According to r2SCAN, Co$_3$As [Cmcm] has a reflectance at 450 nm of 58 %, a reflectance at 550 nm of 60 %, a reflectance at 633 nm of 62 % and a reflectance at 650 nm of 63 %. At the r2SCAN level, Sr$_2$Ni$_5$Zn$_{12}$ [R-3m] shows a Bader volume averaged over Sr sites of 18.0 Å^3, a Bader volume averaged over Ni sites of 13.5 Å^3 and a Bader volume averaged over Zn sites of 15.5 Å^3. At the r2SCAN level, Ti2FeNiIr2In2 [P-4m2] shows a magnitude of the Fe spin magnetic moment with spin-orbit coupling of 2.46 μ_B. At the HSE06 level, CaIn2F8 [C2/m] shows a calculated E$_g$ of 6.90 eV. According to r2SCAN, La(SeO3)Cl [Pnma] has a calculated E$_g$ of 5.04 eV. According to r2SCAN+rVV10, Rb$_2$CdSnBr$_6$ [R-3] has a Bader volume averaged over Rb sites of 31.0 Å^3, a Bader volume averaged over Cd sites of 16.9 Å^3, a Bader volume averaged over Sn sites of 22.4 Å^3 and a Bader volume averaged over Br sites of 40.4 Å^3. According to r2SCAN, La$_8$Co$_3$Rh$_2$ [C2/m] has an electric field gradient V$_{zz}$ at Rh of 3.40 ×10²¹ V/m² and an asymmetry parameter of the electric field gradient at Rh of 0.77. According to r2SCAN+rVV10, C$_5$H$_{10}$N$_7$NaO$_2$ [P-1] has a Pugh's ratio B/G of 2.32, a speed of longitudinal sound waves of 4.65 km/s, a transverse elastic wave velocity v$_t$ of 2.44 km/s, an average sound velocity of 2.72 km/s, a T$_{Debye}$ of 389 K and an amorphous limit of the lattice thermal conductivity of 1.2 W/(m K).